{"compound": "hydroxylated (101) face of α-cristobalite SiO2 with 4.9 OH nm⁻² present as single silanols", "system": "band of the C-H stretch of CH bonded to two C and Hf (mixed with the O-H stretch of hydrogen-bonded OH bonded to Si; 11 modes per cell) at the reacting site after the step O-Hf(C5H5)2Cl* + H2O → O-Hf(C5H5)2(OH)* + HCl (earlier: HfCp2Cl2 binds at O-H and loses Cl as HCl), computational cell 1.6 nm² in area", "method": "rev-vdW-DF2", "remark": "not checked against measurements; the product may have lower forms", "per-cell infrared absorption intensity for light polarized normal to the surface [km/mol]": 240}
{"compound": "β-Si3N4(0001) with OH and NH coverages of 6.0 and 6.0 nm⁻²", "system": "band of the Si-O stretch of O bonded to Hf and Si (mixed with the Hf-O stretch of O bonded to Hf and Si; one mode per cell) at the reacting site after the step O-H* + HfCl4 → O-HfCl3* + HCl, computational cell 1.5 nm² in area", "method": "rev-vdW-DF2", "remark": "not checked against measurements; the product may have lower forms", "per-cell infrared absorption intensity for light polarized normal to the surface [km/mol]": 340}